Formula	Space group	Case	experiment	Functional	Remark	Result
Ti3Co5	Cmmm	-	-	r²SCAN	doubtful: it relaxed to a cell whose proportions differ from the given one's by over 8%	electronic DOS in a window of about ±0.4 eV centered on the Fermi energy 0.736 states/eV per atom; spin polarisation near the Fermi level -1.02 %; largest atomic spin magnetic moment 1.550 μ_B
VTi<sub>3</sub>C<sub>2</sub>N<sub>2</sub>	P4/mmm, tetragonal	W on the vanadium site (W<sub>V</sub>), 1 out of 4	-	r2SCAN+SOC	-	electronic DOS in a window of about ±0.4 eV centered on the Fermi energy 0.419 states/eV per atom
MnCoFe6Pd2Ni2	Pm	-	-	OFR2	-	electronic DOS in a window of about ±0.4 eV centered on the Fermi energy 0.974 states/eV per atom; spin polarisation near the Fermi level -32.56 %; largest atomic spin magnetic moment 2.774 μ_B
AlGa<sub>2</sub>Pt<sub>4</sub>Y	R-3m, rhombohedral	-	-	GGA-PBEsol	-	electronic DOS in a window of about ±0.4 eV centered on the Fermi energy 0.290 states/eV per atom
Fe3Si	Fm-3m	-	ordered moment = 2.15 μB (Cu2MnAl type, for Fe, Fe II site)	GGA-PBEsol	-	electronic DOS in a window of about ±0.4 eV centered on the Fermi energy 0.925 states/eV per atom; spin polarisation near the Fermi level 19.74 %; largest atomic spin magnetic moment 2.485 μ_B
SnVS<sub>4</sub>	Imma, orthorhombic	neutral Sn on the vanadium site (Sn<sub>V</sub>), 36-atom host supercell	-	r²SCAN	-	electronic DOS in a window of about ±0.4 eV centered on the Fermi energy 0.301 states/eV per atom; spin polarisation near the Fermi level 76.74 %; total spin magnetic moment of the cell 5.001 μ_B; largest atomic spin magnetic moment 1.338 μ_B
In<sub>3</sub>Pt<sub>2</sub>	P-3m1, trigonal	-	-	HISS	-	electronic DOS in a window of about ±0.4 eV centered on the Fermi energy 0.183 states/eV per atom
Ge<sub>9</sub>Si<sub>2</sub>C	P3m1, trigonal	neutral Ge monovacancy (V<sub>Ge</sub>) (site 7 of 9), 48-atom host supercell	-	HSE	-	electronic DOS in a window of about ±0.4 eV centered on the Fermi energy 0.079 states/eV per atom
Au<sub>2</sub>Nb<sub>3</sub>	I4/mmm, tetragonal	Li on the Au site (Li<sub>Au</sub>), 1 out of 10	-	r2SCAN+D3(BJ)-ATM+SOC	-	electronic DOS in a window of about ±0.4 eV centered on the Fermi energy 0.614 states/eV per atom
GaRh<sub>3</sub>Y<sub>2</sub>Ge<sub>4</sub>	P-4m2, tetragonal	-	-	r2SCAN+rVV10+SOC	-	electronic DOS in a window of about ±0.4 eV centered on the Fermi energy 0.441 states/eV per atom
Hf4S3Se3Te2	P1	neutral Se-on-S antisite (site 1 of 3), 24-atom cell	-	rVV10	doubtful: it relaxed to a cell whose proportions differ from the given one's by over 8%	electronic DOS in a window of about ±0.4 eV centered on the Fermi energy 0.193 states/eV per atom
Mo<sub>3</sub>Nb<sub>2</sub>Ti	P4/mmm, tetragonal	Hf on the Nb site (Hf<sub>Nb</sub>), 1 out of 8	-	r²SCAN	-	electronic DOS in a window of about ±0.4 eV centered on the Fermi energy 1.087 states/eV per atom
1T-NbS2	P-3m1	Si substituting for S, 5.56% Si	-	r2SCAN+D3(BJ)	-	electronic DOS in a window of about ±0.4 eV centered on the Fermi energy 0.492 states/eV per atom
hcp Hf	-	neutral interstitial N (N<sub>i</sub>), 36-atom host supercell	-	r²SCAN	-	electronic DOS in a window of about ±0.4 eV centered on the Fermi energy 0.737 states/eV per atom
NbWRuCo5	Pmm2	-	-	GGA-PBEsol	-	electronic DOS in a window of about ±0.4 eV centered on the Fermi energy 0.956 states/eV per atom
GaAg<sub>3</sub>Y<sub>4</sub>	R-3m, rhombohedral	neutral Ag monovacancy (V<sub>Ag</sub>) (site 1 of 2), 32-atom host supercell	-	DFT-LDA	-	electronic DOS in a window of about ±0.4 eV centered on the Fermi energy 0.936 states/eV per atom